Simulation summary

N2H4 adsorbed on Mo(110) precovered with 1.1 PhMe per nm², 1.75 nm² cell; rev-vdW-DF2 (remark: this method missed its lab check on clean surfaces; the clean surface's cell may differ in width); coverage-induced change in adsorption energy from the clean surface (positive if weaker) 0.21 eV